Calculated properties

Task: estimate the PBE+U result for cubic GdRuAl3 [Pm-3m, No. 221].
Answer: formation enthalpy -0.55 eV per atom

Task: estimate the PET-OMat-S (machine-learned potential) result for hexagonal Ca3SeTe2 [P-6m2, No. 187].
Answer: formation enthalpy -1.69 eV per atom

Q: What does PBE+D3(BJ) give for orthorhombic NaHg3O2 [Pmma, No. 51]?
A: The formation enthalpy is -0.30 eV per atom.

Task: estimate the PBEsol result for trigonal InAl5P6 [P3m1, No. 156].
Answer: formation enthalpy -0.50 eV per atom

Task: estimate the MACE-MPA-0 (machine-learned potential) result for Ir8Ge3Si [Pmm2].
Answer: formation enthalpy -0.07 eV per atom

Task: estimate the rSCAN result for hexagonal platinum digermanide [P6/mmm, No. 191] (remark: doubtful: it includes the strain energy of another functional's geometry).
Answer: formation enthalpy 0.39 eV per atom

Q: What does PBE give for InAlAsSb [Pmm2]?
A: The formation enthalpy is -0.22 eV per atom.

Q: What does rev-vdW-DF2 give for trigonal ordered MoS1.5Se0.5 [P3m1, No. 156]?
A: The formation enthalpy is -0.69 eV per atom.

Task: estimate the PBEsol result for tetragonal In2MnSnTe4 [I-42m, No. 121].
Answer: formation enthalpy -0.10 eV per atom

Q: What does LDA give for hexagonal WNbS4 [P-6m2, No. 187]?
A: The formation enthalpy is -1.12 eV per atom.

Q: What does PBE give for a sheet of Sb2TaNbS8 (remark: doubtful: it includes the strain energy of another functional's geometry)?
A: The formation enthalpy is -0.62 eV per atom.

Task: estimate the MACE-MPA-0 (machine-learned potential) result for tetragonal Sr2InTaO6 [I4/m, No. 87].
Answer: formation enthalpy -2.84 eV per atom

Q: What does MACE-MPA-0 (machine-learned potential) give for tetragonal DyYN2 [P4/mmm, No. 123]?
A: The formation enthalpy is -1.76 eV per atom.

Task: estimate the PBEsol result for Ga3N2P [P63mc].
Answer: formation enthalpy -0.32 eV per atom

Measurements on NbN (phase not stated) find a formation enthalpy of -59 kcal/mol (298 K).
Q: What does PBE give for hexagonal niobium mononitride [P63mc, No. 186]?
A: The formation enthalpy is -0.79 eV per atom.

Q: What does rev-vdW-DF2 give for trigonal ordered WSe0.25Te1.75 [P3m1, No. 156]?
A: The formation enthalpy is -0.10 eV per atom.

Q: What does PBEsol give for orthorhombic YInAlN3 [Imm2, No. 44] (remark: doubtful: it includes the strain energy of another functional's geometry)?
A: The formation enthalpy is -1.05 eV per atom.

Task: estimate the PBEsol result for chromium orthovanadate-III (remark: not the ground state).
Answer: formation enthalpy -2.24 eV per atom

Q: What does rev-vdW-DF2 give for hexagonal TaSnS2Te2 [P-6m2, No. 187]?
A: The formation enthalpy is -0.28 eV per atom.

Task: estimate the WC result for trigonal NbMoN2 [P-3m1, No. 164] (remark: doubtful: it includes the strain energy of another functional's geometry).
Answer: formation enthalpy -1.09 eV per atom

Q: What does LDA give for Co3PtSi4 [R3] (remark: doubtful: it includes the strain energy of another functional's geometry)?
A: The formation enthalpy is -0.65 eV per atom.

Task: estimate the PBE result for tetragonal TbNiAs2 [P4/nmm, No. 129].
Answer: formation enthalpy -0.88 eV per atom

Q: What does PBE+D3 give for hexagonal In2SbBr [P-6m2, No. 187] (remark: doubtful: it includes the strain energy of another functional's geometry)?
A: The formation enthalpy is -0.20 eV per atom.

Task: estimate the PET-OMat-S (machine-learned potential) result for orthorhombic ordered InSe0.125S0.125Te0.75 [Cmm2, No. 35].
Answer: formation enthalpy -0.34 eV per atom